With RPA@PBEsol//r2SCAN+rVV10, we obtain for MeNH2 adsorbed on α-cristobalite SiO2(101) with 4.9 single silanols per nm² (coverage 0.61 per nm², intact) (remark: the same calculation in CCSD(T)-corrected RPA+rSE missed its lab check) an electronic adsorption energy ΔE$_{ads}$, exothermic negative of -0.71 eV.